At the strained cells' levels (r2SCAN, without spin-orbit coupling) level, monoclinic Ge2SiSe6 (C2/c) shows a holes' deformation potential of 1.6 eV.
According to strained cells' levels (r2SCAN, without spin-orbit coupling), orthorhombic Pb2MgO3 (Pnma) has a holes' deformation potential of 0.9 eV.
At the strained cells' levels (r2SCAN, without spin-orbit coupling) level, triclinic Tl2GeS3 (P-1) shows a holes' deformation potential of 1.5 eV.
At the strained cells' levels (r2SCAN, without spin-orbit coupling) level, rhombohedral HgIn4P4S (R3m) shows a holes' deformation potential of 2.1 eV.
According to strained cells' levels (r2SCAN, without spin-orbit coupling), tetragonal CuHg2AlS4 (I-4) has a holes' deformation potential of 1.0 eV.
According to strained cells' levels (r2SCAN, without spin-orbit coupling), rhombohedral CsSn2(AsO4)3 (R-3) (temperature: 900, bands: hse06, carriers: holes, doping: 19) has a holes' deformation potential of 1.3 eV.
According to strained cells' levels (r2SCAN, without spin-orbit coupling), orthorhombic Cu2ZnSiSe4 (Pmn21) has a holes' deformation potential of 1.9 eV.
At the strained cells' levels (r2SCAN, without spin-orbit coupling) level, chalcopyrite MgSiP2 (I-42d) shows a holes' deformation potential of 2.4 eV.
At the strained cells' levels (r2SCAN, without spin-orbit coupling) level, spinel MgSc2Te4 shows a holes' deformation potential of 1.0 eV.
According to strained cells' levels (r2SCAN, without spin-orbit coupling), monoclinic CaGeSe2 (Pm) has a holes' deformation potential of 3.1 eV.
At the strained cells' levels (r2SCAN, without spin-orbit coupling) level, rhombohedral SnP2Se3S3 (R3) shows a holes' deformation potential of 1.6 eV.
At the strained cells' levels (r2SCAN, without spin-orbit coupling) level, Ba3AlP3 (Cmce) (temperature: 600, bands: hse06, carriers: holes, doping: 19) shows a holes' deformation potential of 1.9 eV.
According to strained cells' levels (r2SCAN, without spin-orbit coupling), BeSiP2 (I-42d) has a holes' deformation potential of 2.4 eV.
At the strained cells' levels (r2SCAN, without spin-orbit coupling) level, tetragonal CsKTe (P4/nmm) shows a holes' deformation potential of 1.7 eV.
At the strained cells' levels (r2SCAN, without spin-orbit coupling) level, cubic La3Au3Sb4 (I-43d) shows a holes' deformation potential of 1.1 eV.
At the strained cells' levels (r2SCAN, without spin-orbit coupling) level, Zn2OSe (I-42d) shows a holes' deformation potential of 1.4 eV.
At the strained cells' levels (r2SCAN, without spin-orbit coupling) level, monoclinic ZnAl2Se2S2 (C2) shows a holes' deformation potential of 3.0 eV.
At the strained cells' levels (r2SCAN, without spin-orbit coupling) level, orthorhombic In4Se3 (Pnnm) shows a holes' deformation potential of 2.6 eV.
According to strained cells' levels (r2SCAN, without spin-orbit coupling), tetragonal CdP2 (I4122) has a holes' deformation potential of 0.6 eV.
At the strained cells' levels (r2SCAN, without spin-orbit coupling) level, Tl2BiSbTe4 (P2/m) shows a holes' deformation potential of 4.8 eV.
According to strained cells' levels (r2SCAN, without spin-orbit coupling), BaSiP2 (C2/c) has a holes' deformation potential of 2.0 eV.
At the strained cells' levels (r2SCAN, without spin-orbit coupling) level, rhombohedral Cs2RbAg3P2 (R-3m) shows a holes' deformation potential of 0.9 eV.
At the strained cells' levels (r2SCAN, without spin-orbit coupling) level, CdInPS (R3m) shows a holes' deformation potential of 2.4 eV.
According to strained cells' levels (r2SCAN, without spin-orbit coupling), ternary skutterudite Rh2Ge3S3 (R-3) has a holes' deformation potential of 3.1 eV.